At the GGA-PBE level, monoclinic aluminum indium nitride Al3InN4 (C2/m) shows a highest Γ-point phonon frequency of the simulation cell of 697.7 1/cm.